Simulation summary

Formula; Symmetry; Case; Method; Remark; Result
4H-SiC; P6₃mc; Mg substitutional on Si next to the C vacancy (Mg_{Si}–V_{C}), hexagonal Si site plus cubic (k) C site, M(q = +1) = 1 μ_B, M(q = 0) = 0 μ_B; HISS; -; "ΔQ (+1/0) 0.99 amu^½ Å; maximum displacement of any atom between the q = +1 and q = 0 geometries 0.10 Å"
beta-Si3N4; P63/m; Pt on Si's site, net spin 1 μB at charge -1 and 0 μB at charge -2; HSE06; the spin is unsure; "ΔQ (-1/-2) 3.31 amu^½ Å; maximum displacement of any atom between the q = -1 and q = -2 geometries 0.20 Å"
α-Al₂O₃; R3̄c; Cr substitutional on Al (Cr_{Al}), net spin moment: 1 μB for charge +2, 2 μB for charge +1; HISS; -; "ΔQ (+2/+1) 1.43 amu^½ Å; maximum displacement of any atom between the q = +2 and q = +1 geometries 0.17 Å"
wurtzite GaN; P63mc; K on Ga's site, net spin 1 μB at charge +1 and 2 μB at charge 0; r²SCAN; "the spin is unsure; may be a broken-symmetry spin state"; "ΔQ (+1/0) 1.84 amu^½ Å; maximum displacement of any atom between the q = +1 and q = 0 geometries 0.14 Å"
monoclinic HfO₂; -; Ni substitutional on Hf (Ni_{Hf}), net spin moment: 1 μB for charge -1, 2 μB for charge -2; r²SCAN; the spin is unsure; "ΔQ (-1/-2) 2.10 amu^½ Å; maximum displacement of any atom between the q = -1 and q = -2 geometries 0.23 Å"
near-interface H interstitial at Al₂O₃ on GaN(0001); -; 1.3 Å from interface 1 on the GaN side, Ga-polar GaN(0001)/Al₂O₃, bound to 1 N in the +1 charge state and 1 Ga in the -1 state; HSE06; "one site in one model; its depth differs with its charge; this method missed its lab check; includes rebonding"; ΔQ (+1/-1) 7.4 amu^½ Å
low quartz (SiO₂); -; Pt substitutional on Si (Pt_{Si}), net spin moment: 1 μB for charge -3, 0 μB for charge -4; HSE06; "one charge is never the lowest (negative U); an unsure charge correction"; "ΔQ (-3/-4) 4.41 amu^½ Å; maximum displacement of any atom between the q = -3 and q = -4 geometries 0.63 Å"
InGaZnO4; P2/m; Ir on Ga's site, with its cations ordered, net spin 1 μB at charge +3 and 0 μB at charge +2; r²SCAN; one charge would lose its carrier to a band; "ΔQ (+3/+2) 1.82 amu^½ Å; maximum displacement of any atom between the q = +3 and q = +2 geometries 0.07 Å"
β-gallium(III) oxide; -; technetium substituting for gallium, on the Ga site with 6 O neighbours at a mean 2.00 Å, net spin 2 μB at charge +2 and 3 μB at charge +1; DD-r2SCAN; -; "ΔQ (+2/+1) 1.88 amu^½ Å; maximum displacement of any atom between the q = +2 and q = +1 geometries 0.12 Å"
diamond cubic Si; Fd3̄m; interstitial N (Nᵢ), total magnetization (μB): 1 for q = 0, 0 for q = -1, metastable minimum for q = 0; HISS; -; "ΔQ (0/-1) 1.73 amu^½ Å; maximum displacement of any atom between the q = 0 and q = -1 geometries 0.31 Å"
diamond-cubic Ge; Fd3̄m; interstitial H (Hᵢ), net spin moment: 0 μB for charge +1, 1 μB for charge 0; HISS; one charge is never the lowest (negative U); "ΔQ (+1/0) 1.24 amu^½ Å; maximum displacement of any atom between the q = +1 and q = 0 geometries 0.04 Å"
interstitial H atom near the interface of a SiO₂ layer on Si(110); -; 5.2 Å inside a-SiO₂ from interface 2, coordinated by 1 O (q = +1) or 1 Si (q = -1); HSE06; "one site in one model; one charge is only metastable; its depth differs with its charge; this method missed its lab check; includes rebonding"; ΔQ (+1/-1) 5.4 amu^½ Å